Calculated properties

Q: What does TM give for TaRuP (space group Pnma, no. 62)?
A: The mean density of states in a window of roughly ±0.4 eV centred on EF is 0.342 states/eV per atom.

Task: estimate the HSE06 result for a neutral Ni_Ag center in CoNi2AgAl4 (space group P4/mmm, no. 123) (calculated in a cell of 32 atoms).
Answer: mean density of states in a window of roughly ±0.4 eV centred on EF 0.219 states/eV per atom, spin polarisation in the vicinity of the Fermi level -13.13 % and maximum local spin moment 1.483 μB

Q: What does r2SCAN give for a Bi_Se center (next to 3 Cr and 1 Cu) in CuInCr4Se8 (space group I-4m2, no. 119) (substitution level 1/16)?
A: The mean density of states in a window of roughly ±0.4 eV centred on EF is 0.154 states/eV per atom, the spin polarisation in the vicinity of the Fermi level is 52.52 %, the net spin magnetic moment per cell is 22.95 μB and the maximum local spin moment is 3.145 μB.

Task: estimate the r²SCAN+D3(BJ) result for 1T-titanium(IV) selenide.
Answer: mean density of states in a window of roughly ±0.4 eV centred on EF 0.290 states/eV per atom

Task: estimate the HISS result for HfZr5AlAs2 (space group Amm2).
Answer: mean density of states in a window of roughly ±0.4 eV centred on EF 0.259 states/eV per atom and alloy formation enthalpy from the P-62m parent compounds Zr6AlAs2 and Hf6AlAs2 14.86 meV/atom

Task: estimate the PBEsol result for a neutral Co-on-Ni antisite in TiCo2NiSi2 (space group P21/m) (24-atom cell).
Answer: mean density of states in a window of roughly ±0.4 eV centred on EF 0.686 states/eV per atom

Q: What does PBEsol give for ordered In0.5Ga0.5As (space group Amm2, no. 38)?
A: The mean density of states in a window of roughly ±0.4 eV centred on EF is 0.342 states/eV per atom.

Task: estimate the LDA result for antimony arsenide (space group Imm2, no. 44) (remark: doubtful).
Answer: mean density of states in a window of roughly ±0.4 eV centred on EF 0.151 states/eV per atom

Q: What does BLYP give for Ba5La3S8 (space group R-3m, no. 166)?
A: The mean density of states in a window of roughly ±0.4 eV centred on EF is 0.364 states/eV per atom.

Q: What does r²SCAN+SOC give for CaCuO2 (space group P4/mmm)?
A: The mean density of states in a window of roughly ±0.4 eV centred on EF is 0.172 states/eV per atom.

Task: estimate the optB88-vdW result for HfTa3C4 (space group Cmmm, no. 65).
Answer: mean density of states in a window of roughly ±0.4 eV centred on EF 0.296 states/eV per atom

Task: estimate the PBEsol result for a Nb_Cr center in CrIr3 (space group Pm-3m, no. 221) (substitution level 1/8).
Answer: mean density of states in a window of roughly ±0.4 eV centred on EF 0.749 states/eV per atom, spin polarisation in the vicinity of the Fermi level 35.54 % and maximum local spin moment 1.754 μB